crystal & case & method & mean Bader charge on the bonded Ti neighbors before the kick [e] \\
\hline
initially bare TiN(100), then modified (N replaced by O: 11.2 per nm²) & recoil ejection of TiO from the surface, kick along the outward normal to the group TiO as a whole with ligands that it shared with its neighbours, which has 4 Ti-O and 3 O-Ti bonds to the surface and whose Ti lies 0.88 Å below the highest atom, 0.71 nm² cell at 0 K & r2SCAN & 1.47 \\